crystal, space group, case, theory, remark, result
cristobalite-like GeSe₂, No. 122, selenium-site oxygen (OSe), HSE06, a charge may not be stable; a further charge may be stable, maximum stable charge state 0.00 e
Pb2ZrTiO6, R3m, interstitial Zn, DD-RSH-CAM, a lower state may be missing; a further charge may be stable; this method missed its lab check, maximum stable charge state 2 e; lowest stable charge state 0.00 e
diamond-cubic Ge, -, substitutional silver (AgGe), HSE06, a charge may not be stable; a further charge may be stable; this method missed its lab check, maximum stable charge state 1 e; lowest stable charge state -2 e
α-N₄Si₃, No. 159, "silicon-site carbon (CSi), substitutional on Wyckoff letter c (multiplicity 6), nitrogen coordination number 4, mean neighbour distance 1.74 Å", r2SCAN with HSE06 band edges, -, maximum stable charge state 0.00 e; lowest stable charge state -2 e
wurtzite OZn, No. 186, interstitial palladium (Pdᵢ), DD-RSH-CAM, a lower state may be missing; a further charge may be stable; a charge may not be stable; this method missed its lab check, maximum stable charge state 4 e
substitutional defect Ge_Mo in an unsupported 2H-MoS₂ sheet one monolayer thick, -, -, HSE06, -, highest stable charge state 1 e; most negative stable charge state -2 e
rutile GeO2, -, Ce atom occupying a Ge lattice site, DD-RSH-CAM, not checked against measurements, maximum stable charge state 1 e; lowest stable charge state 0.00 e
Zn2SnO4, P4122, "Ga on Zn's site, on the 4a site with 6 O neighbours at a mean 2.13 Å", DD-RSH-CAM, a further charge may be stable; this method missed its lab check, maximum stable charge state 1 e; lowest stable charge state 0.00 e
3C-CSi, No. 216, silicon-site gadolinium (GdSi), r2SCAN with HSE06 band edges, a further charge may be stable; this method missed its lab check, maximum stable charge state 0.00 e; lowest stable charge state -1 e
rutile MgF2, P42/mnm, interstitial Al, r2SCAN with HSE06 band edges, a lower state may be missing; a further charge may be stable, maximum stable charge state 3 e; lowest stable charge state 1 e
N₂OSi₂, No. 36, nitrogen-site fluorine (FN), DD-RSH-CAM, -, maximum stable charge state 2 e; lowest stable charge state -2 e
Al₇BN₈, No. 8, "aluminum-site tantalum (TaAl), atomically ordered alloy, substitution at the 4b Wyckoff site, 4 neighbouring N atoms, average site–N distance 1.90 Å", r2SCAN with HSE06 band edges, a further charge may be stable, maximum stable charge state 2 e
tetragonal BaO₃Ti, -, barium-site germanium (GeBa), r2SCAN with HSE06 band edges, the perfect host is probably unstable at 0 K; a further charge may be stable, maximum stable charge state 2 e; lowest stable charge state 0.00 e
cubic O₃SrTi, No. 221, interstitial molybdenum (Moᵢ), DD-RSH-CAM, a lower state may be missing; a further charge may be stable; this method missed its lab check, maximum stable charge state 6 e; lowest stable charge state 0.00 e
zincblende Ge₀.₅Si₀.₅, No. 216, interstitial tantalum (Taᵢ), HSE06, a lower state may be missing; a charge may not be stable; this method missed its lab check, maximum stable charge state 2 e
O₃W, No. 14, interstitial chlorine (Clᵢ), DD-RSH-CAM, a lower state may be missing; a further charge may be stable; this method missed its lab check, maximum stable charge state 3 e; lowest stable charge state -1 e
cassiterite (O₂Sn), -, oxygen-site sulfur (SO), DD-RSH-CAM, a further charge may be stable, maximum stable charge state 6 e; lowest stable charge state 0.00 e
BN, F-43m, interstitial Ru, DD-RSH-CAM, a lower state may be missing; this method missed its lab check, maximum stable charge state 2 e; lowest stable charge state -2 e
monoclinic HfO₂, -, interstitial copper (Cuᵢ), DD-RSH-CAM, a lower state may be missing; this method missed its lab check, maximum stable charge state 3 e; lowest stable charge state -1 e
B-Nb2O5, C2/c, "As on O's site, on the 8f site with 2 Nb neighbours at a mean 1.94 Å", r2SCAN with HSE06 band edges, a lower state may be missing; a further charge may be stable; this method missed its lab check, maximum stable charge state 5 e; lowest stable charge state -1 e
α-OSn, -, interstitial silver (Agᵢ), r2SCAN+rVV10 with HSE06 band edges, a lower state may be missing; this method missed its lab check, maximum stable charge state 1 e; lowest stable charge state 0.00 e
in-layer Ni interstitial in free-standing InSe monolayer, -, -, dielectric-dependent range-separated hybrid r2SCAN, -, highest stable charge state 1 e; most negative stable charge state 0.00 e
2H-MoSe₂, -, selenium-site phosphorus (PSe), r2SCAN+rVV10 with HSE06 band edges, this method missed its lab check, maximum stable charge state 0.00 e; lowest stable charge state -1 e
monoclinic Ga₂O₃, -, "gallium-site silicon (SiGa), 4i lattice site, nearest-neighbour shell of 4 O atoms, mean separation 1.85 Å", r2SCAN with HSE06 band edges, this method missed its lab check, maximum stable charge state 1 e; lowest stable charge state 0.00 e